Formula; Space group; Case; Method; Remark; Electron effective mass [m_0]
tetragonal SnHfSi₂O₈; I4̄m2; -; PBE; -; 0.42
tetragonal MgSn₅O₆; P4mm; -; r²SCAN+D3(BJ); -; 0.37
orthorhombic ordered SnS₀.₅Se₀.₅; Amm2; -; rev-vdW-DF2; -; 0.19
tetragonal SnCdO₂; P4/nmm; at 1 GPa; rev-vdW-DF2; -; 0.57
monoclinic Sn₃S₄Se₂; Cm; -2.25% biaxial strain in the (001) plane; r²SCAN+D3(BJ); doubtful; 0.39
rocksalt NaI; -; -4.5% uniaxial strain along [111], other dimensions held; r2SCAN; -; 0.28
cubic ZnCs₄Cl₆; Im3̄m; -; WC; -; 0.52
monoclinic ZrZnY₂O₆; P2₁/c; -; PBE; doubtful; 1.13
orthorhombic TaSb₂PO₁₀; Amm2; -; PBEsol; -; 0.48
La₂MnSe₂Te₂; -; 2D form; r2SCAN; -; 0.62
SnSSe; -; 2D form, +1.6% biaxial strain in its plane; PBE; -; 0.36
trigonal H₂Sb₂HfO₆; P3̄m1; -; LDA+U; -; 0.52
trigonal Zn₆S₂Se₃Te; P3m1; -; PBE; doubtful: the gap is so narrow that the bands may be inverted; 0.10
hexagonal YLuO₃; P6₃/mmc; -; SCAN; -; 0.40
monoclinic AlGa₂LuO₆; Cm; -; PBE; -; 0.30
orthorhombic Rb₂S₃; Cmc2₁; -; TPSS; -; 0.64
Sr3SnZr2O9; Cmmm; at 12 GPa; r²SCAN+rVV10; -; 0.83
cubic NbVAg₂O₆; Fm3̄m; -; vdW-DF; -; 0.30
Ga7PAs6; R3m; -2.4% biaxial strain in the (0001) plane; PBE+D3(BJ); -; 0.04
Cu3PS4; Pmn21; -; PBEsol; doubtful; 0.60
rhombohedral ordered LiTa₀.₅Nb₀.₅O₃; R3; +1.6% uniaxial strain along [0001]; PBE; doubtful; 1.43
rhombohedral AlGa₅N₆; R3; +0.5% uniaxial strain along [0001]; r²SCAN+D3(BJ); -; 0.21
monoclinic AlB₅N₆; Cm; +1.6% biaxial strain in the (001) plane; LDA; -; 0.64
tetragonal ordered Cd₀.₂Zn₀.₈S; I4̄m2; -; r2SCAN; -; 0.19
GaAl2BAs4; Cm; -; PBEsol; doubtful: the gap is so narrow that the bands may be inverted; 0.22
tetragonal CdP₂; I4₁22; -; PBEsol; -; 0.29
β-NaS; -; -; r2SCAN; -; 0.52
InGa4BN6; Cm; -; revPBE; -; 0.20
orthorhombic ZrO₂; Pbcn; -; r2SCAN; -; 1.57
orthorhombic ordered Hf₀.₂₅Ti₀.₇₅O₂; Cmmm; +3% biaxial strain in the (100) plane, other dimensions held; GLLB-SC; doubtful; 1.49
monoclinic ordered KSn₀.₅Ge₀.₅O₂; C2; -; PBEsol; -; 1.20
trigonal CaMg₂PBi; P3m1; -; LDA; doubtful; 0.34